The (010) facet of InTlF3 (space group C2/m) (6.5 Å thick) was studied in LDA, where its ionization potential equals 5.42 eV.
The (11-20) facet of ScRbTe2 (space group R-3m) (10.6 Å thick) was studied in r2SCAN+D3(BJ)-ATM, where its ionization potential equals 4.28 eV.
Within PBEsol+D3, the (100) facet of orthorhombic perovskite InBiO3 (space group Pna21) (6.0 Å thick) is found to have an ionization potential of 6.09 eV.
The (010) surface of Sr2FeNbO6 (space group P21/c) (11.1 Å film) was studied in HISS (remark: not the ground state), where its ionization potential equals 7.01 eV.